Computed values

We ran DD-r2SCAN on interstitial H next to interstitial O in alpha-Al2O3 [R-3c] (in its lowest form at each charge) (remark: not checked against measurements) and found that its min eig(Pij), elastic dipole tensor, q = -1, EF − E_VBM = 0 (positive for expansion) is 11.2 eV, its intermediate principal double-force moment of the defect (elastic dipole, positive = expansive), charge -1, Fermi level at the top of the valence band is 18.3 eV and its maximum principal elastic dipole, charge -1, EF − E_VBM = 0 (positive for expansion) is 34.7 eV. When the initial uptake of tricarbonyl(2,3-dimethylbutadiene)ruthenium with no inhibitor on wurtzite CoO(0001) with 5.7 bridging OH per nm² (a model of cobalt's native oxide) versus methylated amorphous SiO2 (a model of SiOCH), with 2.8 Si-CH3 and 1.4 OH per nm² (P_prec = 10 Pa) is calculated with transition-state theory on rev-vdW-DF2//r2SCAN+rVV10 (no better than guessing on published processes) (remark: this method missed its lab check on sticking probabilities; first steps on ideal surfaces, not a film's selectivity; one patch of a glass that a learned potential made; the limits are for a further step that takes 1 s or no time; the slab may have a lower form; this approach missed its lab check on selectivity; this method nearly closes the oxide's gap; uptake on SiOCH may be too low; uptake on oxidised Co may be too low), the lower bound on log10 of the oxidized Co:SiOCH uptake-rate ratio at 150 °C is 0.9, the lower bound on log10 of the oxidized Co:SiOCH uptake-rate ratio at 250 °C is 0.6, the lower bound on log10 of the oxidized Co:SiOCH uptake-rate ratio at 350 °C is 0.6, the upper end of the estimated range of log10 of the oxidized Co to SiOCH uptake rate ratio at 150 °C is 2.4, the upper end of the estimated range of log10 of the oxidized Co to SiOCH uptake rate ratio at 250 °C is 4.2 and the upper end of the estimated range of log10 of the oxidized Co to SiOCH uptake rate ratio at 350 °C is 4.0. When the reaction Al* + 3 F* + 2 PMe3(g) → Al vacancy + AlF3(PMe3)2(g) at a top Al atom (originally bonded to 5 F) on a-AlF3 (1.39 nm² supercell) is calculated with HSE06-D3(BJ)//r2SCAN+rVV10 (remark: not checked against measurements; one site of one small amorphous model), the energy of the overall reaction per atom removed is 1.63 eV. We ran a collision-limit estimate on r2SCAN-D4//PBE0-D3(BJ) on the gas-phase reaction [InF3]2 → 2 InF3 (remark: not checked against measurements) and found that its log10 k∞ (s⁻¹), upper bound, 200 °C is -4.1, its log10 k∞ (s⁻¹), upper bound, 300 °C is -0.2 and its log10 k∞ (s⁻¹), upper bound, 400 °C is 2.6. When a free-standing (011) slab of monoclinic (P21/c) HfO2 with 10 cation layers (bare surfaces) is calculated with r2SCAN on r2SCAN+rVV10 geometries (remark: not checked against measurements), the surface formation energy (mean of both faces) is 1.75 J m-2, the energy above the bulk monoclinic (P21/c) polymorph is 407.7 meV per cation and the absolute difference in E_vac between the top and bottom surfaces is 0.00 eV. We ran PBEsol on HSE06 geometries on a Ti dopant on a Hf site (Ti_Hf) in HfZrO4 [No. 7] (polar orthorhombic phase, Hf and Zr in alternate (001) planes, charge +1, spin 1/2, about C1 symmetry, nucleus: Hf with 7 O at 2.02 to 2.52 Å, 4.66 Å from the atom with the most spin) (remark: hardly checked against measurements for such a metal; a lower, rearranged state exists; the isotropic part lacks core polarization) and found that its ¹⁷⁷Hf Fermi contact hyperfine interaction is -2.51 MHz and its axial part (A∥ − A_iso)/2 of the ¹⁷⁷Hf hyperfine tensor is 0.95 MHz. We ran r2SCAN with semicore states on a Zn atom (bonded to 4 O at 1.91 to 2.09 Å) in amorphous multicomponent oxide with In, Ga and Zn cations in a mole ratio of 3:1:2 (defect-free, melt-quenched sample 4) (remark: such values missed their lab check; a learned potential made the glass; the sign means little, as η is near 1) and found that its ⁶⁷Zn quadrupolar coupling constant C_Q is 24.2 MHz. When gaseous FeCpH(CO) (name: carbonyl(cyclopentadienyl)hydridoiron) is calculated with ωB97M-V//ωB97X-D3(BJ) (remark: not checked against measurements), the vertical ionization potential is 7.86 eV, the adiabatic IP (cation undergoes rearrangement) is 6.90 eV, the EA_vert is 0.80 eV, the adiabatic electron affinity EA_ad is 0.99 eV and the anion VDE is 1.15 eV.